According to PBEsol (partly with r²SCAN force constants) + T-matrix and Boltzmann transport, Cu on the Si site in 3C-silicon carbide (No. 216) (neutral defect with 3 unpaired electrons, concentration 1 × 10²⁰ cm⁻³) (remark: the same calculation in r2SCAN missed its lab check; leaves out scattering by the defect's spin or reorientation; from a small supercell, whose images affect the defect strongly) has an average inverse phonon lifetime due to defects at 2 THz of 0.29 ns⁻¹, an average inverse phonon lifetime due to defects at 3 THz of 2.5 ns⁻¹, an average inverse phonon lifetime due to defects at 4 THz of 26 ns⁻¹, an average inverse phonon lifetime due to defects at 6 THz of 130 ns⁻¹, an average inverse phonon lifetime due to defects at 8 THz of 79 ns⁻¹ and an average inverse phonon lifetime due to defects at 12 THz of 110 ns⁻¹.